Computed values

Crystal, Space group, Case, Functional, Result
spinel In5CuS8, -, "(110)-oriented surface, half a layer of In2S4 termination above CuIn3S4, from the bulk band edges", r2SCAN, ionization energy 5.77 eV
Fe3Ga2, R-3m, "(01-15) surface, ending in Fe3Ga2 over Fe3Ga2", r2SCAN, work function 4.58 eV
Zn7P10, No. 43, "Ge at the P position, Wyckoff position 16b at (0.05, 0.37, 0.6)", r²SCAN with HSE06 band edges, zero phonon line (electron capture at charge 0) 1.52 eV; relaxation energy (electron capture at charge 0) 0.20 eV; mean phonon energy (electron capture at charge 0) 23 meV; lower bound on the Huang Rhys factor (electron capture at charge 0) 8.9; classical barrier to nonradiative capture (electron capture at charge 0) 2.12 eV; emission peak if radiative (electron capture at charge 0) 1.32 eV
ZnCd3Te4, No. 121, "In at the Cd position, crystallographic site 4d, (x, y, z) = (0, 0.5, 0.25)", DD-RSH-CAM, transition level above valence band (+1/0) 2.11 eV; transition level below conduction band (+1/0) 0.01 eV
Ca1.5Bi0.5Ru2O7, Fd-3m, random alloy, r2SCAN, formation energy -1.82 eV/atom
IrInSe3, No. 148, "(2-1-16)-oriented surface, Se termination above Se and In2Ir2Se2", r²SCAN+rVV10, filled surface states above valence top 0.16 eV; tensile surface stress averaged over directions 0.8 N/m
sulvanite-type copper vanadium telluride, -, "Te monovacancy, in the growth regime where the defect forms most readily", r²SCAN+rVV10 with HSE06 band edges, formation energy with Fermi level at valence band top (charge +1) 2.38 eV; formation energy with Fermi level at valence band top (charge 0) 3.02 eV
NaP15, No. 2, "C at the P position, site multiplicity 2, Wyckoff letter i, coordinates 0.02, 0.44, 0.34", r²SCAN+rVV10 with HSE06 band edges, emission width at 300 K (electron capture at charge 0) 0.24 eV
Zn2MoO7Te, No. 4, "H interstitial defect, in the growth regime where the defect forms most readily", r²SCAN with HSE06 band edges, formation energy with Fermi level in mid gap 0.15 eV
MoVGa2O6, No. 15, "(110)-oriented surface, O termination above V, from the bulk band edges", HSE06, electron affinity 3.48 eV
betaII-lithium zinc orthosilicate, -, "(110)-oriented surface, Zn termination above O", r2SCAN, outer atoms move out from slab middle (Zn) -0.33 Å
SnSe1.889Te0.111, No. 164, random-alloy phase, r²SCAN+rVV10, mixing energy 4.1 meV/atom; interaction parameter 0.117 eV per shared site; density 5.84 g/cm³; volume above Vegard's law 0.4 %